DFT results

[DFT (r2SCAN)] Mg3La3Sc3CdIn2 (space group Imm2): Cd–neighbour distance averaged over the 8 closest atoms = 3.255 Å